When an In atom (bonded to 5 O; 3.15 Å from the defect) at interstitial H (charge -1; as H on metal; nearest metals Ga at 1.6 Å, In at 2.8 Å, In at 3.1 Å, In at 3.3 Å and Ga at 3.3 Å) in amorphous In-Ga-Zn oxide (In:Ga:Zn = 4:1:1) is calculated with r2SCAN (remark: not checked against measurements; a learned potential made the glass; usually not the lowest form at this charge; without the cell's charged background, about 0.2 eV higher per unit of positive charge; with the core hole its sign may differ), the initial-state In 1s binding energy relative to the average for indium in the defect-free film is -0.19 eV and the In 1s BE shift (initial state only, same atom, defective minus pristine) is -0.09 eV.

When an In atom (bonded to 5 O and 1 H; to 6 O without the defect; 2.00 Å from the defect) at an O vacancy holding one H (charge +1; as H on metal; the missing O was bonded to 1 In and 3 Zn; nearest metals Zn at 2.0 Å, In at 2.2 Å, Zn at 2.3 Å, In at 3.0 Å and Zn at 3.1 Å) in amorphous In-Zn oxide (In:Zn = 1:1) is calculated with r2SCAN (remark: not checked against measurements; a learned potential made the glass; includes a lasting rearrangement of the glass; without the cell's charged background, about 0.2 eV higher per unit of positive charge; with the core hole its sign may differ), the initial-state In 1s binding energy relative to the average for indium in the defect-free film is 0.52 eV and the In 1s BE shift (initial state only, same atom, defective minus pristine) is 0.43 eV.

When an In atom (with a share of the trapped electrons; neighbours O at 2.09, 2.22, 2.30 and 2.34 Å; nearest metal In at 2.80 Å; 4.23 Å from the defect) at interstitial H (charge -1; as a hydroxyl; nearest metals In at 2.5 Å, In at 2.5 Å, In at 2.6 Å, In at 2.8 Å and Ga at 3.0 Å) in amorphous indium-gallium oxide (1:1 In:Ga) is calculated with r2SCAN (remark: not checked against measurements; a learned potential made the glass; metals trap two of the electrons, and in HSE06 such forms are almost never as stable as charge +1; includes a lasting rearrangement of the glass; without the cell's charged background, about 0.2 eV higher per unit of positive charge; with the core hole its sign may differ), the initial-state In 1s binding energy relative to the average for indium in the defect-free film is 0.52 eV and the In 1s BE shift (initial state only, same atom, defective minus pristine) is 0.36 eV.

When an In atom (bonded to 6 O; 2.72 Å from the defect) at interstitial H (charge +1; as a hydroxyl; nearest metals In at 2.5 Å, Ga at 2.6 Å, In at 2.7 Å, In at 2.7 Å and In at 2.7 Å) in a-In–Ga–Zn–O with cation ratio In:Ga:Zn = 3:1:1 is calculated with r2SCAN (remark: not checked against measurements; a learned potential made the glass; without the cell's charged background, about 0.2 eV higher per unit of positive charge; with the core hole its sign may differ), the initial-state In 1s binding energy relative to the average for indium in the defect-free film is 0.01 eV and the In 1s BE shift (initial state only, same atom, defective minus pristine) is 0.10 eV.

We ran r2SCAN on an In atom (bonded to 5 O; 3.66 Å from the defect) at interstitial H (charge -1; as H on metal; nearest metals Zn at 1.6 Å, In at 1.9 Å, Zn at 2.5 Å, Ga at 3.5 Å and Ga at 3.5 Å) in amorphous InGaZnO4 (remark: not checked against measurements; a learned potential made the glass; usually not the lowest form at this charge; without the cell's charged background, about 0.2 eV higher per unit of positive charge; with the core hole its sign may differ) and found that its initial-state In 1s binding energy relative to the average for indium in the defect-free film is 0.11 eV and its In 1s BE shift (initial state only, same atom, defective minus pristine) is 0.08 eV.

When an In atom (neighbours O at 2.05, 2.08, 2.12, 2.18 and 2.21 Å; nearest metal In at 3.03 Å; 2.67 Å from the defect) at interstitial H (charge +1; as a hydroxyl; nearest metals In at 2.6 Å, In at 2.7 Å, In at 2.7 Å, Zn at 2.9 Å and Ga at 2.9 Å) in a-In–Ga–Zn–O with cation ratio In:Ga:Zn = 5:1:6 is calculated with r2SCAN (remark: not checked against measurements; a learned potential made the glass; includes a lasting rearrangement of the glass; without the cell's charged background, about 0.2 eV higher per unit of positive charge; with the core hole its sign may differ), the initial-state In 1s binding energy relative to the average for indium in the defect-free film is -0.14 eV and the In 1s BE shift (initial state only, same atom, defective minus pristine) is 0.42 eV.

When an In atom (bonded to 6 O; 3.24 Å from the defect) at two interstitial H from a split H2 (charge 0; as one H on metal and a hydroxyl; the metals nearest to either H are In at 1.9 Å, In at 2.1 Å, In at 2.6 Å, In at 2.6 Å and In at 3.1 Å) in amorphous In2O3 is calculated with r2SCAN (remark: not checked against measurements; a learned potential made the glass; includes a lasting rearrangement of the glass; with the core hole its sign may differ), the initial-state In 1s binding energy relative to the average for indium in the defect-free film is -0.09 eV and the In 1s BE shift (initial state only, same atom, defective minus pristine) is -0.13 eV.

We ran r2SCAN on an In atom (bonded to 5 O; to 6 O without the defect; 3.85 Å from the defect) at an O vacancy with one H 2.8 Å away (charge -1; as H on metal; the missing O was bonded to 2 In and 2 Ga; the metals nearest to the vacant site are In at 1.8 Å, Ga at 1.9 Å, In at 2.2 Å, Ga at 2.5 Å and Ga at 3.6 Å) in amorphous In-Ga oxide (In:Ga = 2:1) (remark: not checked against measurements; a learned potential made the glass; metals trap two of the electrons, and in HSE06 such forms are almost never as stable as charge +1; includes a lasting rearrangement of the glass; without the cell's charged background, about 0.2 eV higher per unit of positive charge; with the core hole its sign may differ) and found that its initial-state In 1s binding energy relative to the average for indium in the defect-free film is 0.28 eV and its In 1s BE shift (initial state only, same atom, defective minus pristine) is -0.26 eV.

When an In atom (bonded to 5 O; to 6 O without the defect; 2.78 Å from the defect) at an O vacancy with one H 6.8 Å away (charge +1; as H on metal; the missing O was bonded to 2 In, 1 Ga and 1 Zn; the metals nearest to the vacant site are Zn at 1.9 Å, In at 1.9 Å, Ga at 2.3 Å, In at 2.5 Å and In at 3.4 Å) in a-In–Ga–Zn–O with cation ratio In:Ga:Zn = 3:2:1 is calculated with r2SCAN (remark: not checked against measurements; a learned potential made the glass; includes a lasting rearrangement of the glass; without the cell's charged background, about 0.2 eV higher per unit of positive charge; with the core hole its sign may differ), the initial-state In 1s binding energy relative to the average for indium in the defect-free film is 0.26 eV and the In 1s BE shift (initial state only, same atom, defective minus pristine) is -0.14 eV.

We ran r2SCAN on an In atom (bonded to 5 O; to 6 O without the defect; 2.44 Å from the defect) at an O vacancy (charge +2; the missing O was bonded to 1 In and 3 Zn; nearest metals Zn at 1.8 Å, Zn at 2.0 Å, Zn at 2.2 Å, In at 2.4 Å and Ga at 3.5 Å) in amorphous In-Ga-Zn oxide (In:Ga:Zn = 1:1:4) (remark: not checked against measurements; a learned potential made the glass; without the cell's charged background, about 0.2 eV higher per unit of positive charge; with the core hole its sign may differ) and found that its initial-state In 1s binding energy relative to the average for indium in the defect-free film is -0.41 eV and its In 1s BE shift (initial state only, same atom, defective minus pristine) is 0.25 eV.

We ran r2SCAN on an In atom (bonded to 6 O; 3.88 Å from the defect) at an O vacancy (charge 0; the missing O was bonded to 1 In and 2 Ga; nearest metals Ga at 1.6 Å, In at 1.7 Å, Ga at 1.9 Å, Ga at 3.0 Å and Ga at 3.4 Å) in amorphous indium-gallium oxide (1:2 In:Ga) (remark: not checked against measurements; a learned potential made the glass; with the core hole its sign may differ) and found that its initial-state In 1s binding energy relative to the average for indium in the defect-free film is 0.09 eV and its In 1s BE shift (initial state only, same atom, defective minus pristine) is -0.10 eV.

When an In atom (with a share of the trapped electrons; neighbours O at 2.13, 2.14, 2.15 and 2.33 Å; nearest metal In at 2.74 Å; 4.39 Å from the defect) at interstitial H (charge -1; as a hydroxyl; nearest metals Ga at 2.4 Å, In at 2.6 Å, In at 2.7 Å, In at 2.7 Å and In at 3.2 Å) in a-In–Ga–Zn–O with cation ratio In:Ga:Zn = 10:1:1 is calculated with r2SCAN (remark: not checked against measurements; a learned potential made the glass; metals trap two of the electrons, and in HSE06 such forms are almost never as stable as charge +1; includes a lasting rearrangement of the glass; without the cell's charged background, about 0.2 eV higher per unit of positive charge; with the core hole its sign may differ), the initial-state In 1s binding energy relative to the average for indium in the defect-free film is 0.23 eV and the In 1s BE shift (initial state only, same atom, defective minus pristine) is 0.25 eV.

When an In atom (with a share of the trapped electrons; neighbours O at 2.08, 2.10 and 2.12 Å; nearest metal Zn at 2.56 Å; 5.11 Å from the defect) at interstitial H (charge -1; as a hydroxyl; nearest metals Zn at 2.6 Å, Zn at 2.7 Å, In at 2.7 Å, Ga at 3.0 Å and Zn at 3.2 Å) in a-In–Ga–Zn–O with cation ratio In:Ga:Zn = 2:1:2 is calculated with r2SCAN (remark: not checked against measurements; a learned potential made the glass; it may ionize in a larger cell; metals trap two of the electrons, and in HSE06 such forms are almost never as stable as charge +1; includes a lasting rearrangement of the glass; without the cell's charged background, about 0.2 eV higher per unit of positive charge; with the core hole its sign may differ), the initial-state In 1s binding energy relative to the average for indium in the defect-free film is -0.13 eV and the In 1s BE shift (initial state only, same atom, defective minus pristine) is 0.42 eV.

When an In atom (bonded to 5 O and 1 H; to 6 O without the defect; 2.08 Å from the defect) at an O vacancy holding one H (charge -1; as H on metal; the missing O was bonded to 2 In and 2 Zn; nearest metals Zn at 1.8 Å, In at 2.3 Å, In at 2.4 Å, Zn at 2.7 Å and Zn at 3.6 Å) in amorphous indium-zinc oxide (1:5 In:Zn) is calculated with r2SCAN (remark: not checked against measurements; a learned potential made the glass; it may ionize in a larger cell; metals trap two of the electrons, and in HSE06 such forms are almost never as stable as charge +1; without the cell's charged background, about 0.2 eV higher per unit of positive charge; with the core hole its sign may differ), the initial-state In 1s binding energy relative to the average for indium in the defect-free film is 0.19 eV and the In 1s BE shift (initial state only, same atom, defective minus pristine) is -0.04 eV.

When an In atom (bonded to 4 O; to 5 O without the defect; 2.52 Å from the defect) at an O vacancy (charge +2; the missing O was bonded to 1 In and 3 Zn; nearest metals Zn at 1.9 Å, Zn at 2.3 Å, Zn at 2.4 Å, In at 2.5 Å and In at 3.3 Å) in amorphous indium-zinc oxide (2:1 In:Zn) is calculated with r2SCAN (remark: not checked against measurements; a learned potential made the glass; without the cell's charged background, about 0.2 eV higher per unit of positive charge; with the core hole its sign may differ), the initial-state In 1s binding energy relative to the average for indium in the defect-free film is 0.40 eV and the In 1s BE shift (initial state only, same atom, defective minus pristine) is 0.27 eV.

We ran r2SCAN on an In atom (neighbours O at 2.09, 2.12, 2.22 and 2.31 Å; H at 1.75 Å; nearest metal In at 3.13 Å; 1.75 Å from the defect) at an O vacancy holding two H (charge +2; as one H on metal and a hydroxyl; the missing O was bonded to 3 In and 1 Zn; nearest metals Zn at 1.7 Å, In at 2.0 Å, In at 2.6 Å, In at 3.0 Å and In at 3.6 Å) in amorphous indium-zinc oxide (1:3 In:Zn) (remark: not checked against measurements; a learned potential made the glass; without the cell's charged background, about 0.2 eV higher per unit of positive charge; with the core hole its sign may differ) and found that its initial-state In 1s binding energy relative to the average for indium in the defect-free film is 0.19 eV and its In 1s BE shift (initial state only, same atom, defective minus pristine) is 0.21 eV.

When an In atom (bonded to 6 O; 3.48 Å from the defect) at interstitial H (charge -1; as a hydroxyl; nearest metals Ga at 2.6 Å, Ga at 2.6 Å, Ga at 2.8 Å, Ga at 3.4 Å and Zn at 3.4 Å) in a-In–Ga–Zn–O with cation ratio In:Ga:Zn = 2:3:1 is calculated with r2SCAN (remark: not checked against measurements; a learned potential made the glass; it may ionize in a larger cell; metals trap two of the electrons, and in HSE06 such forms are almost never as stable as charge +1; without the cell's charged background, about 0.2 eV higher per unit of positive charge; with the core hole its sign may differ), the initial-state In 1s binding energy relative to the average for indium in the defect-free film is -0.24 eV and the In 1s BE shift (initial state only, same atom, defective minus pristine) is 0.00 eV.

We ran r2SCAN on an In atom (bonded to 6 O; 3.34 Å from the defect) at an O vacancy with one H 2.3 Å away (charge -1; as H on metal; the missing O was bonded to 3 In and 1 Ga; the metals nearest to the vacant site are Ga at 1.8 Å, In at 2.1 Å, In at 2.3 Å, In at 2.7 Å and Zn at 3.0 Å) in amorphous In-Ga-Zn oxide (In:Ga:Zn = 3:1:2) (remark: not checked against measurements; a learned potential made the glass; the structure isn't a minimum in HSE06; it may ionize in a larger cell; metals trap two of the electrons, and in HSE06 such forms are almost never as stable as charge +1; without the cell's charged background, about 0.2 eV higher per unit of positive charge; with the core hole its sign may differ) and found that its initial-state In 1s binding energy relative to the average for indium in the defect-free film is -0.22 eV and its In 1s BE shift (initial state only, same atom, defective minus pristine) is 0.07 eV.

When an In atom (with a share of the trapped electrons; neighbours O at 2.15, 2.24, 2.32 and 2.33 Å; nearest metal Zn at 2.67 Å; 1.89 Å from the defect) at an O vacancy with one H 3.7 Å away (charge -1; as H on metal; the missing O was bonded to 2 Ga and 1 Zn; the metals nearest to the vacant site are Zn at 1.4 Å, In at 1.9 Å, Zn at 2.3 Å, Ga at 3.0 Å and Zn at 3.3 Å) in a-In–Ga–Zn–O with cation ratio In:Ga:Zn = 1:1:2 is calculated with r2SCAN (remark: not checked against measurements; a learned potential made the glass; metals trap two of the electrons, and in HSE06 such forms are almost never as stable as charge +1; without the cell's charged background, about 0.2 eV higher per unit of positive charge; with the core hole its sign may differ), the initial-state In 1s binding energy relative to the average for indium in the defect-free film is 0.16 eV and the In 1s BE shift (initial state only, same atom, defective minus pristine) is 0.23 eV.

When an In atom (with a share of the trapped electrons; neighbours O at 2.18, 2.18 and 2.24 Å; nearest metal Zn at 2.56 Å; 1.91 Å from the defect) at an O vacancy holding one H (charge -1; as H on metal; the missing O was bonded to 2 In and 2 Zn; nearest metals Zn at 1.9 Å, In at 1.9 Å, Zn at 2.4 Å, In at 2.6 Å and Zn at 3.0 Å) in amorphous indium-zinc oxide (1:2 In:Zn) is calculated with r2SCAN (remark: not checked against measurements; a learned potential made the glass; it may ionize in a larger cell; metals trap two of the electrons, and in HSE06 such forms are almost never as stable as charge +1; without the cell's charged background, about 0.2 eV higher per unit of positive charge; with the core hole its sign may differ), the initial-state In 1s binding energy relative to the average for indium in the defect-free film is 0.12 eV and the In 1s BE shift (initial state only, same atom, defective minus pristine) is 0.23 eV.

We ran r2SCAN on an In atom (bonded to 5 O and 1 H; to 5 O without the defect; 2.08 Å from the defect) at an O vacancy holding one H (charge -1; as H on metal; the missing O was bonded to 3 In and 1 Zn; nearest metals In at 2.0 Å, In at 2.0 Å, Zn at 2.3 Å, In at 2.7 Å and Zn at 3.2 Å) in a-In–Ga–Zn–O with cation ratio In:Ga:Zn = 4:2:3 (remark: not checked against measurements; a learned potential made the glass; it may ionize in a larger cell; metals trap two of the electrons, and in HSE06 such forms are almost never as stable as charge +1; without the cell's charged background, about 0.2 eV higher per unit of positive charge; with the core hole its sign may differ) and found that its initial-state In 1s binding energy relative to the average for indium in the defect-free film is -0.42 eV and its In 1s BE shift (initial state only, same atom, defective minus pristine) is -0.20 eV.

When an In atom (bonded to 5 O; 3.90 Å from the defect) at an O vacancy holding two H (charge +2; as one H on metal and a hydroxyl; the missing O was bonded to 2 In and 2 Zn; nearest metals In at 1.9 Å, Zn at 2.1 Å, Zn at 2.2 Å, In at 2.6 Å and Zn at 3.7 Å) in a-In–Ga–Zn–O with cation ratio In:Ga:Zn = 5:1:3 is calculated with r2SCAN (remark: not checked against measurements; a learned potential made the glass; without the cell's charged background, about 0.2 eV higher per unit of positive charge; with the core hole its sign may differ), the initial-state In 1s binding energy relative to the average for indium in the defect-free film is 0.30 eV and the In 1s BE shift (initial state only, same atom, defective minus pristine) is 0.15 eV.

We ran r2SCAN on an In atom (bonded to 6 O; to 5 O without the defect; 2.87 Å from the defect) at interstitial H (charge -1; as a hydroxyl; nearest metals Zn at 2.5 Å, Zn at 2.7 Å, In at 2.8 Å, In at 2.8 Å and In at 2.9 Å) in amorphous indium-zinc oxide (5:1 In:Zn) (remark: not checked against measurements; a learned potential made the glass; it may ionize in a larger cell; metals trap two of the electrons, and in HSE06 such forms are almost never as stable as charge +1; without the cell's charged background, about 0.2 eV higher per unit of positive charge; with the core hole its sign may differ) and found that its initial-state In 1s binding energy relative to the average for indium in the defect-free film is 0.45 eV and its In 1s BE shift (initial state only, same atom, defective minus pristine) is -0.10 eV.

When an In atom (bonded to 6 O; to 5 O without the defect; 3.57 Å from the defect) at an O vacancy with one H 2.6 Å away (charge -1; as H on metal; the missing O was bonded to 2 In and 2 Zn; the metals nearest to the vacant site are Zn at 1.6 Å, In at 1.9 Å, In at 2.1 Å, Zn at 2.5 Å and Zn at 3.5 Å) in a-In–Ga–Zn–O with cation ratio In:Ga:Zn = 2:1:1 is calculated with r2SCAN (remark: not checked against measurements; a learned potential made the glass; metals trap two of the electrons, and in HSE06 such forms are almost never as stable as charge +1; without the cell's charged background, about 0.2 eV higher per unit of positive charge; with the core hole its sign may differ), the initial-state In 1s binding energy relative to the average for indium in the defect-free film is -0.05 eV and the In 1s BE shift (initial state only, same atom, defective minus pristine) is -0.48 eV.